Simulation summary

1. NbW3 [Fm-3m]: DFT (PBE) (remark: doubtful: it includes the strain energy of another functional's geometry) enthalpy of mixing ΔH_mix with respect to pure Im-3m niobium and Im-3m tungsten -59.07 meV per atom